* amorphous InGaZnO₄ quenched at 3 K/ps, Ga atom (with a share of the trapped electrons; neighbours O at 1.88, 1.93 and 1.96 Å; nearest metal Zn at 2.66 Å; 1.68 Å from the defect) at an O vacancy (charge 0; the missing O was bonded to 1 Ga and 2 Zn; nearest metals Zn at 1.5 Å, Ga at 1.7 Å, Zn at 1.9 Å, Zn at 3.2 Å and Zn at 3.5 Å): HSE06 ΔSCF on r²SCAN geometries (remark: not checked against measurements; a learned potential made the glass) core-level Ga 2p binding-energy shift (relative to its element's mean in the defect-free film) -0.71 eV